* BiAlO3 in P4mm: DFT-HSE06 calculated electronic band gap 3.0 eV
* monoclinic Hg2 Pu1 Rb2 Te4 in C2/m: DFT-HSE06 calculated electronic band gap 0.0 eV
* tetragonal Hg2 S1 Se1 in I-42d: DFT-HSE06 calculated electronic band gap 0.1 eV
* orthorhombic Cu3 Nb1 Se2 Te2 in Cmm2: DFT-HSE06 calculated electronic band gap 1.6 eV
* trigonal Co2 Pt1 Sb6 in P-31m: DFT-r2SCAN calculated electronic band gap 0.0 eV
* orthorhombic Ag1 Hf2 O8 Te1 in Cmmm: DFT-HSE06 calculated electronic band gap 2.1 eV
* tetragonal Cl10 Cs4 Mn3 in I4/mmm: DFT-HSE06 calculated electronic band gap 5.4 eV
* triclinic Cl6 Cu2 Ga1 in P-1: DFT-HSE06 calculated electronic band gap 1.4 eV
* triclinic C<sub>21</sub>H<sub>13</sub>ClO in P-1: r2SCAN+rVV10 calculated electronic band gap 2.0 eV
* orthorhombic C1 Se3 Th4 in Cmmm: DFT-HSE06 calculated electronic band gap 0.0 eV
* Rb2SnBr2F4 in I4/mmm: r2SCAN+rVV10 calculated electronic band gap 4.1 eV
* trigonal Cr1 S1 Se1 in P-3m1: DFT-HSE06 calculated electronic band gap 0.6 eV